Simulation summary

Q: What does PBE+SOC give for a 2D sheet of PbBi2Se4 (lead bismuth selenide)?
A: The IP is 5.84 eV.

Task: estimate the revTPSS result for a 2D sheet of ordered GeS0.5Se0.5.
Answer: IP 4.75 eV

Task: estimate the PBE+D3(BJ) result for a sheet of SnSe.
Answer: IP 4.43 eV

Task: estimate the DFT (r2SCAN) result for a 2D sheet of Pt1 S4 Se4 Sn2 Zr1.
Answer: IP 6.28 eV

Q: What does r2SCAN+rVV10 give for a 2D sheet of S1 Se1 W1 (remark: doubtful)?
A: The IP is 5.99 eV.

Q: What does HSE06@PBE give for a 2D sheet of Hf2ZrS6 (hafnium zirconium sulfide) (biaxial in-plane strain ε = +1%)?
A: The IP is 6.95 eV.

Q: What does r2SCAN+SOC give for a sheet of TiS2 (on the lattice of TiSe2)?
A: The IP is 6.45 eV.

Task: estimate the DFT (PBE) result for a 2D sheet of ordered In0.5Ga0.5Se (biaxial in-plane strain ε = -0.75%) (remark: doubtful).
Answer: IP 5.96 eV

Task: estimate the rev-vdW-DF2 result for a sheet of GeSb2Se4 (remark: doubtful).
Answer: IP 5.05 eV

Task: estimate the RPBE result for a sheet of Y2Sb4Te9 (on the lattice of Bi2Sb4Te9).
Answer: IP 4.96 eV

Task: estimate the DFT (PBEsol) result for a sheet of SnPtSe4 (-3% biaxial strain in its plane).
Answer: IP 5.31 eV

Task: estimate the DFT (PBE) result for a 2D sheet of P1 Sb1 Se2 Te1 (same cell size and shape as PTeAsSe2) (remark: doubtful).
Answer: IP 4.54 eV

Task: estimate the PBE0@PBE result for a sheet of Sb2S3.
Answer: IP 6.53 eV

Q: What does DFT (PBEsol) give for a 2D sheet of CuBr (copper(I) bromide) (same cell size and shape as CuI)?
A: The IP is 5.25 eV.

Q: What does DFT (PBEsol) give for a 2D sheet of GaS (gallium(II) sulfide) (-1.6% uniaxial strain along the shortest lattice vector)?
A: The IP is 6.27 eV.

Q: What does hybrid DFT (HSE06) give for a 2D sheet of BiInSe3 (bismuth indium selenide) (biaxial in-plane strain ε = +3%) (remark: doubtful)?
A: The IP is 6.36 eV.

Task: estimate the DFT (r2SCAN) result for a 2D sheet of Ge1 S1 Sb2 Te3 (remark: doubtful).
Answer: IP 4.50 eV

Q: What does LAK give for a sheet of WMoTe4?
A: The IP is 4.74 eV.

Task: estimate the HSEsol result for a 2D sheet of ordered SnS0.5Se1.5.
Answer: IP 6.64 eV

Task: estimate the DFT (PBEsol) result for a sheet of Sb2SeTe2 (+1.5% biaxial strain in its plane) (remark: doubtful).
Answer: IP 5.57 eV

Task: estimate the rVV10 result for a 2D sheet of ordered Ge0.25Sn0.75O.
Answer: IP 5.32 eV

Q: What does PBE0@PBE give for a 2D sheet of As1 S1 Sb1 Te2?
A: The IP is 5.46 eV.

Q: What does PBE0@PBE give for a 2D sheet of ordered W0.5Mo0.5S2?
A: The IP is 6.42 eV.

Q: What does DFT (PBEsol) give for a sheet of LaScGeI2 (on the lattice of LaYGeI2) (remark: doubtful)?
A: The IP is 4.80 eV.

Q: What does DFT (r2SCAN) give for a 2D sheet of Cd1 S6 Sb2 Sn1?
A: The IP is 5.79 eV.

Task: estimate the DFT (LDA) result for a 2D sheet of P (phosphorus).
Answer: IP 5.20 eV

Task: estimate the DFT (r2SCAN) result for a 2D sheet of ordered InTe0.5Se0.5 (biaxial in-plane strain ε = +2.25%) (remark: doubtful).
Answer: IP 5.66 eV

Q: What does DFT (PBE) give for a 2D sheet of S1 Te1 W1 (remark: doubtful)?
A: The IP is 4.29 eV.

Task: estimate the HSE03 result for a sheet of Bi2InSbTe6 (+1% biaxial strain in its plane) (remark: doubtful).
Answer: IP 5.55 eV

Q: What does PBE+D3(BJ) give for a 2D sheet of BSb (boron antimonide) (biaxial in-plane strain ε = +3.6%)?
A: The IP is 4.66 eV.

Task: estimate the DFT (PBE) result for a 2D sheet of Sb1 Sc1 Se2 Te1 (remark: doubtful).
Answer: IP 4.99 eV

Q: What does hybrid DFT (HSE06) give for a 2D sheet of S1 Se1 Ti1?
A: The IP is 6.70 eV.